RPBE//r2SCAN+rVV10 predicts that the reaction O-SiMe2Cl* + H2O → O-SiMe2(OH)* + HCl (co-reactant's ligand exchange; following O-H* + SiMe2Cl2 → O-SiMe2Cl* + HCl; the grafted Si is bonded to one O of the surface) on α-cristobalite SiO2(101) surface with 4.9 single silanol groups/nm² (1.63 nm² cell) (remark: r2SCAN+rVV10 missed its lab check on barriers; a higher saddle may lie on the way) has an activation energy Ea measured from the adsorbed state of 1.26 eV, a ΔE‡ relative to separated reactants of 0.92 eV and an activation barrier for the reverse reaction, starting from the adsorbed products of 1.11 eV.
HSE06//r2SCAN+rVV10 gives the SrO-terminated, hydroxylated and reconstructed tetragonal SrTiO3(001) surface with two-Sr-bridging OH and lattice OH, after uptake of 1.7 HF per nm² (1.21 nm² cell) a valence band maximum of the slab's upper half relative to vacuum of -6.32 eV and a LUMO level of the upper half of the slab relative to vacuum of -2.58 eV.